Crystal, Case, Method, Remark, Result
short-circuited TiN(111)/Hf₀.₅Zr₀.₅O₂(001)/TiN(111) capacitor with a polar Pca2_1 film and Ti-terminated electrodes, "8 cation planes thick, ordered alloy, rock-salt TiN strained to fit the film, abrupt single-domain model, polarization counted from cubic fluorite, polarized from bottom to top, with one O vacancy between cation planes 3 and 4 from the bottom, on a site that is threefold in the bulk, one per 79 Å², neutral cell", r²SCAN+rVV10, not checked against measurements; the film became distorted at an interface, "formation energy of a vacancy with respect to O₂ at 0 K, without correction 6.77 eV; number of electrons donated by the defect to the bottom electrode's own atoms (Bader analysis) 0.00; Bader electron transfer from the defect to the top electrode atoms -0.01"
a shorted capacitor of polar (Pca21) Hf0.5Zr0.5O2 (001) between Mo(110) electrodes, "8 cation planes thick, ordered alloy, bcc Mo strained to fit the film, abrupt single-domain model, polarization counted from cubic fluorite, polarized from bottom to top, with one O vacancy between cation planes 5 and 6 from the bottom, on a site that is fourfold in the bulk, one per 79 Å², neutral cell", PBEsol on r²SCAN+rVV10 geometries, not checked against measurements, "formation energy of a vacancy with respect to O₂ at 0 K, without correction 5.99 eV"